Formula  Symmetry  Theory  Result  expt.
Al4As2Se3  Cmc21  r²SCAN+rVV10  density 3.79 g/cm^3; energy above the lowest-energy combination of other phases 11 meV atom⁻¹; cohesive energy of the solid 4.06 eV/atom  -
PdCoMgO3  Cm  r²SCAN+U  density 6.39 g/cm^3; energy above the lowest-energy combination of other phases 136 meV atom⁻¹  -
Li2MgAs2  C2/m  r²SCAN+rVV10  density 3.62 g/cm^3; cohesive energy of the solid 2.89 eV/atom; total density of states (TDOS) at EF 0.013 per eV per atom  -
Al3O4(OH)  C2  DFT-r2SCAN  density 3.81 g/cm^3; energy above the lowest-energy combination of other phases 36 meV atom⁻¹; cohesive energy of the solid 5.95 eV/atom  -
V4O5  I4/m  r²SCAN+U  density 5.17 g/cm^3; energy above the lowest-energy combination of other phases 9 meV atom⁻¹  -
Ba2ZnMoO6  Pmc21  DFT-r2SCAN  density 5.49 g/cm^3; energy above the lowest-energy combination of other phases 193 meV atom⁻¹; cohesive energy of the solid 5.22 eV/atom  -
rock-salt manganese(II) oxide  Fm-3m  DFT-r2SCAN  density 5.48 g/cm^3; energy above the lowest-energy combination of other phases 37 meV atom⁻¹; cohesive energy of the solid 4.91 eV/atom  density 5.43 g/cm³ (293 K), cohesive energy 915.1 kJ/mol (298.15 K, atomisation enthalpy at 298 K)
ReWC2  Imm2  DFT-r2SCAN  density 16.09 g/cm^3; energy above the lowest-energy combination of other phases 87 meV atom⁻¹; cohesive energy of the solid 7.72 eV/atom; total density of states (TDOS) at EF 0.26 per eV per atom  -